Computed values

4H-SiC (P63mc), Ga on C's site, 4H polytype, hexagonal (h) C site, charge +2, 3 unpaired electrons / HSE06 (partly with r2SCAN force constants) + T-matrix (remark: not checked against measurements; the defect's scattering is probably a little low; a weak resonance can come from the cell's size; leaves out scattering by the defect's spin or reorientation; from a small supercell, whose images affect the defect strongly) / resonance frequency for phonon scattering 4.1 THz
wurtzite AlN (P63mc), Co on Al's site, charge -1, 3 unpaired electrons / HSE06 (partly with r2SCAN force constants) + T-matrix (remark: not checked against measurements; the defect's scattering is probably a little low; a weak resonance can come from the cell's size; leaves out scattering by the defect's spin or reorientation) / resonance frequency for phonon scattering 5.0 THz
zinc-blende InAs (F-43m), interstitial H, charge +1 / PBEsol (partly with r2SCAN force constants) + T-matrix (remark: not checked against measurements; the defect's scattering is probably a little low; a weak resonance can come from the cell's size; the host's gap nearly or wholly closes in this functional; rough, as an atom is too loosely held to be harmonic) / resonance frequency for phonon scattering 0.96 THz
diamond cubic Si (Fd-3m), Sb on Si's site, charge +1 / PBEsol (partly with r2SCAN force constants) + T-matrix (remark: not checked against measurements) / resonance frequency for phonon scattering 2.5 THz
diamond (carbon), Hf substitutional, charge state q = 0 / HSE06 (partly with r2SCAN force constants) + T-matrix (remark: not checked against measurements; from a small supercell, whose images affect the defect strongly) / resonance frequency for phonon scattering 3.8 THz
rocksalt magnesium oxide, substitutional Pt impurity at the Mg site, neutral charge state, spin magnetic moment 2 μ<sub>B</sub> / r2SCAN + T-matrix (remark: not checked against measurements; leaves out scattering by the defect's spin or reorientation) / resonance frequency for phonon scattering 3.2 THz